DFT results

Crystal; Symmetry; System; Theory; Remark; Result
Ga2SeSTe; Cc; -; r²SCAN; -; atomic volume 27 Å³/atom
Ti2NAs; R3m; (11-20) surface plane, film thickness 7.8 Å; LDA; -; electron work function 4.3 eV
CrI3 (chromium iodide); -; 2D form; r²SCAN; -; ionisation energy 6.2 eV
intermetallic AgCu5; Cmmm; (010) surface plane, film thickness 10.9 Å; GGA-PBEsol; -; surface formation energy 1.9 J m⁻²
Nb4Mo2Si3Ge; Amm2; -; PET-OMat-S (machine-learned potential); -; "v_t (polycrystal) 3.704 km s⁻¹; elastic-constant Debye temperature T_D 489.2 K"
Co6Al5Ge (cobalt aluminum germanide); Cmmm; copper atom occupying a cobalt lattice site (CuCo) (14-fold site), Cu doping level: 16.7%; r²SCAN; -; "mean density of states in a window of roughly ±0.4 eV centred on E_F 0.306 states/eV per atom; spin polarisation of the electronic states near the Fermi level 20.94 %; total spin magnetic moment of the cell 3.462 Bohr magnetons; maximum local spin moment 0.938 Bohr magnetons"
BaSrTe2; P4/mmm; (110) surface, 17.0 Å film; HSE; -; surface formation energy 0.3 J m⁻²
scheelite-type YVO4; I4_1/a; palladium atom occupying a vanadium lattice site (Pd_V), 1 in every 8 substituted; HSE; -; energy of substitution 11.3 eV
Nb3B2 (niobium boride); P4/mbm; nitrogen atom occupying a boron lattice site (NB), 1 in every 12 substituted; r²SCAN; -; energy of substitution 1.1 eV
Ca2Ni3O8 (calcium nickel oxide); C2/m; -; HSEsol; -; calculated energy band gap 2.5 eV
ZrV2SnSe8 (zirconium vanadium tin selenide); C2; -; rMS-RPBEl; -; net spin moment 0.2 μB per atom
V9W2; C2/m; -; r²SCAN; -; mean density of states in a window of roughly ±0.4 eV centred on E_F 1.345 states/eV per atom
orthorhombic W2C; -; chromium atom occupying a tungsten lattice site (CrW), 1 in every 16 substituted; HSE; -; mean density of states in a window of roughly ±0.4 eV centred on E_F 0.402 states/eV per atom
Sc4AsS3; I4/mmm; (100) surface plane, film thickness 7.8 Å; GGA-PBEsol; doubtful; mean density of states in a window of roughly ±0.2 eV centred on E_F 0.472 states/eV per atom
ZrSe3 (zirconium selenide); P2_1/m; cobalt atom occupying a selenium lattice site (CoSe) (site 2 of 3), 1 in every 24 substituted; r2SCAN+rVV10; doubtful: the moment doesn't fit the electron count, so bands are partly filled on this k-mesh; "total spin magnetic moment of the cell 2 Bohr magnetons; maximum local spin moment 1.863 Bohr magnetons"
MgO2; Pa-3; Ir substituting for Mg, 1 in 8; WC; -; "total spin magnetic moment of the cell 1 Bohr magnetons; maximum local spin moment 0.060 Bohr magnetons"